## Gd2Ir3Rh3C2 [R-3m], 1 + 1 superlattice
PBEsol+DMFT results
remark: doubtful: differences from other cells or methods may come from unequal k-meshes, smearings or other settings
mass enhancement of the quasiparticles: 1.058